Calculations on a substitutional Ag impurity in diamond-cubic germanium in Fd-3m with DFT (r2SCAN) yield a distance from the Ag atom to its nearest neighbour, Ge (charge +1) of 2.46 Å, a displacement of the Ag atom from the lattice site (charge +1) of 0.07 Å, a distance from the Ag atom to its nearest neighbour, Ge (charge 0) of 2.44 Å, a displacement of the Ag atom from the lattice site (charge 0) of 0.03 Å, a distance from the Ag atom to its nearest neighbour, Ge (charge -1) of 2.41 Å and a displacement of the Ag atom from the lattice site (charge -1) of 0.04 Å.